cubic Cr₄SnS₈ in F4̄3m, No. 216, (001) face, thickness t = 5.0 Å by r²SCAN → γ_surf 0.40 J/m²